pristine W(110), reaction Hf(MeCp)2Me(OMe) → C14H19HfO* + H* (by C-H scission; Hf(MeCp)2Me(OMe) = methoxo(methyl)bis(methylcyclopentadienyl)hafnium) at a full inhibitor layer of acetic acid (bound by AcOH → C2H3O2* + ½ H2; 7.4 per nm²), less one molecule per cell,, 1.48 nm² cell, gas at 10 Pa | transition-state theory on optB88-vdW//r2SCAN+rVV10 (remark: not checked against measurements; an unconfirmed saddle; with estimated vibrations) | activation energy for reaction out of the adsorbed state from the Arrhenius equation at 250 °C: 2.28 eV | log10 of the forward rate constant from the adsorbed state (s⁻¹) at 250 °C: -11.3 | log10 of the reactive sticking probability at 250 °C: -24.0
a-SiO$_{2}$ with a surface OH coverage of 4.1 per nm², reaction O-H* + Mo(C6H6)2 → O-Mo(C6H6)(C6H6·H)*, 1.45 nm² cell, gas at 10 Pa | transition-state theory on optB88-vdW//r2SCAN+rVV10 (remark: r2SCAN+rVV10 missed its lab check on sticking probabilities; a lower path may exist; one patch of a glass that a learned potential made; the slab has a lower form) | activation energy for reaction out of the adsorbed state from the Arrhenius equation at 250 °C: 0.64 eV | log10 of the forward rate constant from the adsorbed state (s⁻¹) at 250 °C: 6.2 | decadic logarithm of the reverse reaction rate constant, k in s⁻¹, at 250 °C: 5.9
amorphous Si$_{3}$N$_{4}$, surface groups: 4.3 NH$_{2}$/nm² + 4.3 NH/nm², reaction N-H* + Ru(EtCp)(dmpd) → N-Ru(dmpd)* + EtCpH (Ru(EtCp)(dmpd) = (2,4-dimethylpentadienyl)(ethylcyclopentadienyl)ruthenium) at a full inhibitor layer of acetic acid (bound by AcOH + NH2* → C2H3O2* + NH3; 4.3 per nm²), less one molecule per cell,, 1.16 nm² cell, gas at 10 Pa | transition-state theory on HSE06-D3(BJ)//r2SCAN+rVV10 (remark: not checked against measurements; a spectator ligand has slipped on or left its metal; its edge-sharing tetrahedra may be unusually reactive; one patch of a glass that a learned potential made; the slab has a lower form; with estimated vibrations) | activation energy for reaction out of the adsorbed state from the Arrhenius equation at 250 °C: 3.18 eV | log10 of the forward rate constant from the adsorbed state (s⁻¹) at 250 °C: -18.2 | decadic logarithm of the reverse reaction rate constant, k in s⁻¹, at 250 °C: 10.3 | log10 of the reactive sticking probability at 250 °C: -27.9
pristine Ru(0001), reaction Hf(MeCp)2Me(OMe) → C14H19HfO* + H* (by C-H scission; Hf(MeCp)2Me(OMe) = methoxo(methyl)bis(methylcyclopentadienyl)hafnium) at a full inhibitor layer of bis(dimethylamino)dimethylsilane (bound by SiMe2(NMe2)2 → SiC6H17N2* + ½ H2; 1.9 per nm²), 1.57 nm² cell, gas at 10 Pa | transition-state theory on r2SCAN+rVV10 (remark: not checked against measurements; the inhibitors move aside, over an unknown barrier; with estimated vibrations) | activation energy for reaction out of the adsorbed state from the Arrhenius equation at 250 °C: 1.40 eV | log10 of the frequency factor for reaction of the adsorbed molecule in s⁻¹ at 250 °C: 10.5 | log10 of the forward rate constant from the adsorbed state (s⁻¹) at 250 °C: -3.0 | decadic logarithm of the reverse reaction rate constant, k in s⁻¹, at 250 °C: 5.6 | log10 of the reactive sticking probability at 250 °C: -14.9